Formula, System, Method, Rh 3d5/2 core-electron binding energy (CEBE) from EF on a scale anchored to one measured line [eV], ΔBE(Rh 3d5/2) vs. the substrate peak [eV]
clean (111) surface of rhodium, "surface Rh atom (bonded to 9 Rh, and to S of the adsorbate; 0.1 Å above the adsorbate-free surface's top heavy atom; one of 3 alike) beside adsorbed atomic S, coverage 1.01 per nm²", RPBE ΔSCF on r2SCAN+rVV10 geometries, 307.06, -0.16